First-principles data

formula, symmetry, system, method, density of states within about 0.4 eV of the Fermi level [states/eV per atom]
LaPdGeN, P4/nmm, "C_N defect, 1 in 8", DFT-r2SCAN, 0.363